DFT results

Crystal; Symmetry; Case; Functional; Remark; Result
BeHgZnS3; Imm2; (100) slab, film thickness 7.4 Å; OFR2; -; electron affinity 3.98 eV
TiAg2Al; P4/mmm; (110) slab, film thickness 4.2 Å; r2SCAN+rVV10; doubtful: it includes the strain energy of another functional's geometry; surface energy 1.49 J/m²